First-principles data

At the DFT (PBE) level, Pb2ZrSnO6 [Amm2] (-1% biaxial strain in the (001) plane) shows a calculated band gap of 2.32 eV.

According to DFT (r2SCAN), SnSi3Ge4 [Cm] (-0.75% biaxial strain in the (100) plane) has a volume of 22.8 Å³ per atom.

At the MACE-MPA-0 (machine-learned potential) level, tetragonal HoIr2Sn2 [I4/mmm, #139] shows a formation energy of -0.39 eV per atom.

At the MACE-MPA-0 (machine-learned potential) level, orthorhombic Hf2TiO6 [Immm, #71] shows a formation energy of -3.40 eV per atom.

At the DFT (PBE) level, Li2Ag4ZnPb [R-3m] (-1.2% biaxial strain in the (0001) plane) shows a strain normal to the (0001) plane of 0.913 %.

According to PET-MAD-S 1.6 (machine-learned potential), cubic AgAu2Ga [F-43m, #216] has a formation energy of 0.01 eV per atom.

At the DFT-LDA level, a sheet of BiSbTe3 shows an ionization energy of 5.13 eV.

At the DFT-LDA level, rhombohedral lanthanum yttriate [R-3c, #167] shows a volume of 14.7 Å³ per atom.

According to PBEsol+SOC, TaVMoSi6 [P2] (at 6 GPa) has a calculated band gap of 0.00 eV.

At the MACE-MPA-0 (machine-learned potential) level, orthorhombic MoPd2Co3Si3 [Amm2, #38] shows a bulk modulus of 207 GPa.

At the SevenNet-0 (machine-learned potential) level, monoclinic HfMo2Cr [P2/m, #10] (under +3.38% shear between [010] and [100]) (remark: doubtful: it relaxed to a cell whose proportions differ from the given one's by over 8%) shows an energy relative to the unstrained cell of 1.850 meV/atom and a shear stress of 1.074 GPa.

According to SevenNet-l3i5 (machine-learned potential), SbFeO3 [R3m] (-0.75% uniaxial strain along [0001]) has an energy relative to the unstrained cell of 0.241 meV/atom and a uniaxial stress, positive in tension of -0.766 GPa.